When Rb3AuC4 (R-3m) is calculated with DFT (r2SCAN), the total magnetic moment per atom is 0.00 μB per atom.
We ran DFT (r2SCAN) on cubic Mn2RuSn (F-43m) and found that its total magnetic moment per atom is 0.00 μB per atom.
We ran DFT (r2SCAN) on Ta9Re2Ni2C7 (I4/mmm) and found that its total magnetic moment per atom is 0.00 μB per atom.
We ran r2SCAN+U on BaDy2NiO5 (Immm) (remark: 4f moments left out) and found that its total magnetic moment per atom is 0.00 μB per atom.
We ran DFT (r2SCAN) on CsNa3SiO4 (P-1) and found that its total magnetic moment per atom is 0.00 μB per atom.
When NaRu2O4 (Pnma) is calculated with DFT (r2SCAN), the total magnetic moment per atom is 0.00 μB per atom.
We ran r2SCAN+rVV10 on RbCuTe4 (P2_12_12_1) and found that its total magnetic moment per atom is 0.00 μB per atom.
We ran r2SCAN+rVV10 on AlBS3 (C2/m) and found that its total magnetic moment per atom is 0.00 μB per atom.
We ran r2SCAN+U on K2Mn3F12 (C2/m) (remark: the magnetic order is undecided) and found that its total magnetic moment per atom is 0.65 μB per atom.
We ran r2SCAN+rVV10 on B1 cadmium(II) selenide and found that its total magnetic moment per atom is 0.00 μB per atom.
When YPt2B (P6_222) is calculated with DFT (PBE), the total magnetic moment per atom is 0.00 μB per atom.
We ran DFT (PBE) on NaSrUTe3 (C2/m) and found that its total magnetic moment per atom is 0.50 μB per atom.
We ran r2SCAN+U on barium monoferrite (F-43m) and found that its total magnetic moment per atom is 0.00 μB per atom.
When Mn5(NH3)2Se5 (Imm2) is calculated with r2SCAN+rVV10, the total magnetic moment per atom is 0.00 μB per atom.
We ran DFT (PBE) on YBC (Cmcm) and found that its total magnetic moment per atom is 0.00 μB per atom.
When MnPtF6 (Fm-3m) is calculated with r2SCAN+U, the total magnetic moment per atom is 0.00 μB per atom.
We ran rev-vdW-DF2 on LiBaSrPt3 (R3m) and found that its total magnetic moment per atom is 0.00 μB per atom.
We ran optB86b-vdW on Bi4GeTe7 (P-3m1) and found that its total magnetic moment per atom is 0.00 μB per atom.
When Gd2TeSe2 (Immm) is calculated with r2SCAN+rVV10, the total magnetic moment per atom is 0.00 μB per atom.
We ran DFT (r2SCAN) on yttrium oxytungstate (C2/m) and found that its total magnetic moment per atom is 0.00 μB per atom.
When Zn2NCl (Pna2_1) is calculated with r2SCAN+rVV10, the total magnetic moment per atom is 0.00 μB per atom.
When Mg4ZnO4(OH)2 (P-3m1) is calculated with r2SCAN+rVV10, the total magnetic moment per atom is 0.00 μB per atom.
We ran r2SCAN+rVV10 on Cs2GdGaSe4 (Fddd) and found that its total magnetic moment per atom is 0.88 μB per atom.
We ran r2SCANh on SiS2 (F222) and found that its total magnetic moment per atom is 0.00 μB per atom.